Computed values

According to r2SCAN, an O atom (bonded to 2 In and 1 Zn; to 3 In and 1 Zn without the defect; 3.78 Å from the defect) at an O vacancy holding two H (charge +2; as one H on metal and a hydroxyl; the missing O was bonded to 2 In, 1 Ga and 1 Zn; nearest metals Ga at 1.9 Å, Zn at 2.1 Å, In at 2.3 Å, In at 2.5 Å and Zn at 3.3 Å) in amorphous InGaZnO4 quenched at 3 K/ps (remark: not checked against measurements; a learned potential made the glass; without the cell's charged background, about 0.2 eV higher per unit of positive charge; with the core hole its sign may differ) has an initial-state oxygen 1s core-electron binding energy minus its mean value in the film without defects of -0.43 eV and an O 1s binding energy shift without final-state effects, relative to the same atom in the absence of the defect of -0.27 eV.